First-principles data

We ran r²SCAN+rVV10 on monoclinic CrPS4 [C2/m] and found that its mean distance from P to its 4 nearest neighbours is 2.054 Å. We ran r²SCAN on a neutral Ru vacancy (next to 2 Al and 6 Ti) in Ti2Ru3RhAl2 [Pmm2] (32-atom cell, from the pure elements) and found that its formation energy is 2.82 eV. We ran LDA on Ge substituting for Ga in LaGaAl [P63/mmc] (1 in 8) and found that its density of states within about 0.4 eV of the Fermi level is 0.616 states/eV per atom. When the (100) face of triclinic HgTl4S2 [P-1] (15.5 Å film) is calculated with HSE06, the surface energy is 0.14 J/m2. We ran r²SCAN on monoclinic Ca2ZnNBi [P2_1/m] and found that its bulk modulus is 52 GPa. We ran r²SCAN+D3(BJ)-ATM on neutral H at an interstitial site (H_i) in orthorhombic Cs2TiP2 [Ibam] (30-atom cell, from the pure elements) and found that its formation energy is 0.45 eV. We ran HSE06 on Ti replacing W (Ti_W) in rhombohedral HfNb3WC5 [R3m] (1 in 4) and found that its density of states within about 0.4 eV of the Fermi level is 0.233 states/eV per atom. We ran HISS on tetragonal Pt9AuCu2 [P4/mmm] and found that its density of states within about 0.4 eV of the Fermi level is 0.560 states/eV per atom. We ran PET-OMat-S (machine-learned potential) on orthorhombic Zr6Al2InN3 [Cmcm] and found that its formation energy is -1.12 eV/atom. When the (110) face of tetragonal TiNb2 [I4/mmm] (11.5 Å film) is calculated with HSEsol, the calculated band gap is 0.00 eV. We ran PBEsol on the (110) surface of Ti3Cu2Ga [P4/mmm] (7.9 Å film) and found that its density of states within about 0.2 eV of the Fermi level is 1.287 states/eV per atom. When cubic NbIr3 [Pm-3m] is calculated with r²SCAN, the density of states within about 0.4 eV of the Fermi level is 0.390 states/eV per atom.